DFT results

We ran HSE06, on the structure from r²SCAN+U, of the electrons alone, at long wavelengths on CaMo2O4 [Fd-3m] and found that its birefringence is 0.000 and its refractive index is 2.104.
When Sc2GeTe4 [C2/m] is calculated with r2SCAN meta-GGA, the electronic permittivity by r2SCAN is 13.55.
We ran r2SCAN meta-GGA on SrLa4Si3O13 [P6_3] and found that its density is 5.25 g/cm³, its energy above competing phases is -40 meV/atom and its cohesive energy is 6.82 eV/atom.
We ran r2SCAN meta-GGA on V3SiN [Cmcm] and found that its volume is 11.2 Å³ per atom.
When Fe2Co3Al [Cmmm] is calculated with r2SCAN meta-GGA, the density is 7.64 g/cm³, the energy above competing phases is 16 meV/atom, the cohesive energy is 4.84 eV/atom and the states at Fermi level is 0.17 per eV per atom.
We ran r²SCAN+rVV10 on Mg2Ga2Te5 [P-3m1] and found that its formation energy is -0.65 eV per atom.
When BaCu2Ge [Pmmn] is calculated with r2SCAN meta-GGA, the net magnetic moment is 0.00 μB per atom.
When a (100)-oriented chalcopyrite-type zinc germanium phosphide surface is calculated with r2SCAN meta-GGA, the surface energy is 0.98 J/m².
When LiNiMnO4 [Imma] (temperature: 300) is calculated with Boltzmann equation in the hybrid HSE06, the mean width of the phonons, as a share of their frequency, at 300 K by the Boltzmann equation in HSE06 is 0.71 % and the share of the lattice thermal conductivity that is tunnelling between modes at 300 K by the Boltzmann equation in HSE06 is 1.62 %.
We ran phonons at Γ and the response to a field (r²SCAN+rVV10) on Ga2TeSe2 [I41md] and found that its static permittivity, as AMSET was given it is 8.9 and its polar phonon's effective energy is 24 meV.
We ran HSE06 hybrid DFT on CuAuTeSe3 [P2_1/m] and found that its net magnetic moment is 0.00 μB per atom.
We ran r2SCAN meta-GGA on Sr2La2MgSn3O12 [P1] and found that its lattice thermal conductivity in its best direction at 300 K by the Boltzmann equation in r2SCAN is 4.34 W/(m K).
We ran r²SCAN+U on AlVO4 [P-1] and found that its shear modulus is 60 GPa and its Young's modulus is 155 GPa.
We ran r²SCANh on HgCd4Te5 [I-4] and found that its volume is 35.1 Å³ per atom.
When Ag2HfTe3 [C2/m] is calculated with Boltzmann equation in r²SCAN, the share of the lattice thermal conductivity that is tunnelling between modes at 300 K by the Boltzmann equation in r2SCAN is 13.72 %, the ratio of the best direction's lattice thermal conductivity to the worst's at 300 K by the Boltzmann equation in r2SCAN is 1.84, the lattice thermal conductivity in its worst direction at 300 K by the Boltzmann equation in r2SCAN is 0.56 W/(m K), the mean width of the phonons, as a share of their frequency, in r2SCAN at 300 K is 5.9 % and the mean lattice thermal conductivity at 300 K by the Boltzmann equation in r2SCAN is 0.81 W/(m K).
When CdGa4Sb4S [R3m] is calculated with r2SCAN meta-GGA, the shear modulus is 31 GPa and the Young's modulus is 78 GPa.